First-principles data

Crystal & Symmetry & Case & Functional & Remark & Result \\
\hline
Pt$_{5}$Ag intermetallic & #123 & - & LDA & - & volume per atom 14.9 Å³ per atom \\
ordered ZnS$_{0.5}$Se$_{0.25}$Te$_{0.25}$ & #6 & - & PET-OMAD-S (machine-learned potential) & - & formation energy from the elements -0.63 eV/atom \\
sodium cadmium chloride (NaCdCl$_{3}$) & #148 & - & HSE06 & - & computed direct band gap 5.350 eV \\
Ca$_{5}$Au$_{4}$Mg intermetallic & #123 & - & LDA (VWN) & - & computed band gap 0.00 eV \\
Cd$_{3}$SbBr$_{3}$ & #221 & -3.6% biaxial strain in the (111) plane & r2SCAN & - & R at 589 nm 25.43 %; real part of the complex refractive index at 589 nm 2.810; extinction coefficient at 589 nm 0.747; real part of the complex refractive index at 193 nm 1.481; extinction coefficient at 193 nm 1.232 \\
3R-copper scandium oxide & - & - & PBEsol+U & - & C$_{33}$ 378.3 GPa; C$_{44}$ 16.44 GPa; Voigt-Reuss-Hill Poisson ratio ν$_{VRH}$ 0.360; polycrystalline longitudinal elastic wave velocity v$_{l}$ 6.641 km/s; transverse acoustic velocity v$_{T}$ in polycrystalline form 3.104 km/s; Debye temperature from elastic constants 447.0 K \\
K2TaCl6 & Fm-3m & - & LDA & - & near-Fermi-level density of states (DOS, window half-width ≈ 0.2 eV) 0.751 states/eV per atom \\
V$_{3}$W$_{6}$Mo$_{2}$ intermetallic & #12 & - & HSE06 & - & formation energy from the elements -0.10 eV/atom \\
ordered Mg$_{0.6}$Hg$_{0.2}$Zn$_{0.2}$Se & #160 & - & PET-MAD-S 1.6 (machine-learned potential) & - & formation energy from the elements -1.09 eV/atom \\
ordered Hf$_{0.5}$Ti$_{0.5}$S$_{0.5}$Se$_{1.5}$ & #6 & - & vdW-DF2 & - & near-Fermi-level density of states (DOS, window half-width ≈ 0.2 eV) 0.107 states/eV per atom \\
Ti7P3 & P63mc & - & HSE06 & - & computed band gap 0.00 eV \\
CN & #58 & at 8 GPa & HSE12s & doubtful: the k-points may have missed a band edge, or a crossing of bands & effective mass of electrons 1.03 m_0 \\
magnesium zirconium tin oxide (Mg$_{2}$ZrSnO$_{6}$) & #146 & - & rigid-ion Morse (force field) & - & volume per atom 11.5 Å³ per atom \\
Cu$_{2}$SiSe$_{4}$ & #121 & - & MACE-MPA-0 (machine-learned potential) & - & volume per atom 22.8 Å³ per atom \\
CoPd$_{3}$Ni$_{4}$ intermetallic & #139 & - & r2SCAN & - & C$_{13}$ 169.6 GPa; C$_{33}$ 255.5 GPa; C$_{44}$ 121.0 GPa; largest single-site spin moment (m$_{max}$) 2.196 Bohr magnetons; μ$_{orb}$ of the most magnetic element 0.084 Bohr magnetons; Voigt-Reuss-Hill Poisson ratio ν$_{VRH}$ 0.325 \\
FeCu$_{12}$In$_{3}$ intermetallic & #123 & +3% uniaxial strain along [100] & SevenNet-l3i5 (machine-learned potential) & - & energy difference ΔE with respect to the unstrained lattice 2.236 meV per atom; uniaxial stress (tension positive) 1.821 GPa \\